{"compound": "otherwise saturated H/Si(110) surface", "system": "reaction AsH2* + H* → AsH* + H2(g) (elimination from an adsorbed fragment; the group's H leaves with the other site's H) at two bonded surface atoms (Ge-AsH2 and Ge-H), simulation box cross-sectional area: 1.25 nm2", "method": "r2SCAN+rVV10", "dTS(H-H) for the new bond [Å]": 0.78, "saddle-point distance R(As···H) of the bond broken in the reaction [Å]": 2.42, "saddle-point distance R(Ge···H) of the bond broken in the reaction [Å]": 2.37, "transition-state ν_imag (lower bound) [cm⁻¹]": 255}